DFT results

O vacancy near the interface of monoclinic HfO2(001) on amorphous SiO2, 0.5 Å from interface 2 in m-HfO2
functional: TASK
remark: one site in one model; shallow levels aren't counted; includes a wider rearrangement of the stack
stable charge state with the Fermi level at the VBM of monoclinic HfO2: 2 e
thermodynamically stable charge q with EF at EC of monoclinic HfO2: -2 e